Computed values

the study of a defect (r2SCAN, against HSE06's band edges) run on CdSe4Zn3 (space group P-43m), S in an interstitial position finished: defect's formation energy in mid-gap, under the growth that favours it = 2.01 eV, interstitial's formation energy in mid-gap, from its element = 1.75 eV